formula & symmetry & functional & V/N [Å3/atom] \\
\hline
RhSbSe$_{3}$ & Pnma & vdW-DF3-opt2 & 22.5 \\
Mn$_{3}$SiSe$_{5}$ & P2$_{1}$ & r²SCAN+rVV10 & 24.9 \\
NiZn$_{2}$Al & P2$_{1}$/m & DFT (r2SCAN) & 13.6 \\
Mn$_{3}$CoSb$_{5}$ & P6$_{3}$mc & r²SCAN+rVV10 & 21.2 \\
K$_{2}$Mn$_{7}$Fe$_{4}$O$_{20}$(OH)$_{2}$ & Cm & r²SCAN+U & 10.2 \\
V$_{3}$O$_{5}$F & Pmn2$_{1}$ & r²SCAN+U & 10.2 \\
BaAlSn$_{3}$ & P$\bar{6}$m2 & DFT (r2SCAN) & 30.3 \\
Cu2Ge2MoTe5 & P-1 & r²SCAN+rVV10 & 25.7 \\
SrTi$_{2}$H$_{6}$ & P$\bar{1}$ & DFT (r2SCAN) & 10.7 \\
CoO(CO2)F & P-1 & r²SCAN+U+rVV10 & 11.9 \\
Sr2LaTaO6 & P21/c & DFT (r2SCAN) & 15.1 \\
Al2N & P3m1 & DFT (r2SCAN) & 12.7 \\